Calculated properties

formula & system & theory & remark & result \\
\hline
thermal ALD of IrAl on Al/Ir-terminated IrAl(110) from IrCl(CO)3, then Al(C2H5)3 & doses: 10 Pa for 2 s then 100 Pa for 10 s, with 5 s purges & a mean-field microkinetic model on r2SCAN+rVV10//rev-vdW-DF2 (worse than guessing on published processes) & this model missed its lab check; growth from the precursor alone may be false; the model has no sink for the precursor's carbon, so any that stays limits growth; saturation is unsure, as dense layers rebuild the surface; unlimited, CVD-like growth from an endless supply of gas, with solid C favoured & net Al loading per cycle at T = 400 °C 26 atoms/nm²; net Ir loading per cycle at T = 400 °C 30 atoms/nm² \\
amorphous HfO₂/amorphous SiO₂ heterostructure & Hf atom (bonded to 5 O at 1.95 to 2.42 Å and 1 F at 2.17 Å; bonded to the added F; 0.7 Å into the amorphous HfO2 from the interface) at an O vacancy with added F (charge +1; 1.2 Å into the amorphous HfO2 from the interface) in a stack & HSE06 ΔSCF & atoms' shifts narrowly missed their lab check; one small model of the interface; includes a wider rearrangement of the stack; the frozen core made Hf's shifts 21% too large in test molecules & EB − ⟨EB⟩ for Hf 4f (average taken inside the amorphous HfO₂ without the defect) 0.54 eV \\